Calculated properties

r2SCAN meta-GGA run on Ta at the Σ5 (310)[001] symmetric tilt grain boundary in fcc Ir, substituting for Ir 0.6 Å from the boundary plane, one solute atom per 0.94 nm² (remark: this method missed its lab check) finished: segregation energy relative to a substitutional site in bulk Ir (negative = favorable segregation) = 0.54 eV
r2SCAN meta-GGA run on Sn at the Ir/TiN coincidence phase boundary with (111) planes facing each other and Ti-terminated TiN, solute at the most open of the Ir sites, 1.02 nm² of interface per solute, matching 16:13 surface unit cells, rotated 13.9°, TiN at 0.8% and 0.8% strain (remark: not checked against measurements; an idealized interface, with no sites tried inside the TiN) finished: segregation energy relative to a substitutional site in bulk Ir (negative = favorable segregation) = 0.25 eV
DFT (PBEsol) run on Pd at the coincidence interface of Ir(111) with O-terminated α-quartz SiO2(0001), one solute atom per 0.83 nm², matched at 13:4 surface cells, rotated by 13.9°, SiO2 strained by -0.4% and -0.4% (remark: not checked against measurements; an idealized interface, with no sites tried inside the SiO2; the partner has distorted) finished: solute binding energy at the most stable site relative to a substitutional site in bulk Ir, negative if bound = -0.88 eV
r2SCAN+rVV10 run on W at the coincidence interface of Ir(111) with two sheets of graphene, substituting on the most open Ir site, one solute atom per 0.83 nm², matched at 13:16 surface cells, rotated by 13.9°, graphene strained by -0.5% and -0.5% (remark: not checked against measurements; an idealized interface, with no sites tried inside the graphene) finished: segregation energy relative to a substitutional site in bulk Ir (negative = favorable segregation) = 0.52 eV